First-principles data

Crystal	Symmetry	System	Functional	Remark	Step formation energy per period [meV]	Step formation energy per length [meV/Å]
Mo	Im-3m	step along [001] on the (110) surface, unreconstructed, one layer high, from the vicinal (750) surface with terraces 13.3 Å wide	r²SCAN+rVV10 on rescaled PBEsol geometries	this method missed its lab check	728	231.2